Q: What does GGA-PBEsol give for CO8Si3 (C2)?
A: The compression modulus is 32 GPa.

Task: estimate the r2SCAN meta-GGA result for AlCu (Pm-3m).
Answer: DOS near E_F (about ±0.2 eV) 0.290 states/eV per atom

Task: estimate the DFT-LDA result for B2NP (R3m) (-2% biaxial strain in the (0001) plane).
Answer: average volume per atom 8 A^3/atom

Task: estimate the GGA-PBEsol result for Al2BInSb4 (P3m1).
Answer: ΔE_f 0.2 eV per atom

Q: What does GGA-PBE give for TaNbMo2 (Cmm2)?
A: The DOS near E_F (about ±0.2 eV) is 0.644 states/eV per atom and the mean Fermi speed is 6.140 10⁵ m/s.

Q: What does HSE06@PBE give for CaSe2 (I4/mmm) (uniaxially strained by +1% along [001])?
A: The theoretical E_g (direct) is 1.106 eV.

Q: What does PBE+D3(BJ) give for GaSSeTl (P-6m2) (+2% axial strain along [1-100] at fixed cross-section)?
A: The ⟨d_NN⟩ is 2.542 Å, the shortest Se–neighbor distance in the first coordination shell is 2.517 Å and the first-shell Se bond distance (max.) is 2.532 Å.

Q: What does r2SCAN meta-GGA give for Al3BSb2As2 (Pmm2) (remark: doubtful: it includes the strain energy of another functional's geometry)?
A: The ΔE_f is -0.1 eV per atom.

Task: estimate the SCAN result for GaInN3Sc (Imm2) (under biaxial strain of +2.4% in the (001) plane).
Answer: theoretical energy gap 1.5 eV

Task: estimate the SCAN result for AgNO3 (silver nitrate) (R3m).
Answer: theoretical E_g (direct) 2.501 eV

Task: estimate the EAM (force field) result for Fe2CoNi (Pmmm).
Answer: average volume per atom 11 A^3/atom

Q: What does GLLB-SC give for GaB2N2P (P3m1) (at 12 GPa)?
A: The average electron effective mass is 0.44 m_e.

Q: What does GGA-PBEsol give for HfO5W (Pmn21)?
A: The average electron effective mass is 0.67 m_e.

Task: estimate the GGA-PBE result for NbPtSe4 (P2/m) (fixed NbPtS4 cell).
Answer: DOS near E_F (about ±0.2 eV) 0.693 states/eV per atom

Task: estimate the optB88-vdW result for AgAuSc2 (Fm-3m).
Answer: C44 46.43 GPa, Poisson's ratio (Voigt–Reuss–Hill average) 0.343, v_L (polycrystal) 4.169 km/s, isotropic aggregate V_S 2.036 km/s and Debye temperature derived from elastic moduli 252.3 K

Task: estimate the GGA-PBEsol result for AlIn3N6Sc2 (Pmm2) (pressurized to 2 GPa).
Answer: m_h* (harmonic average over directions) 0.474 m_e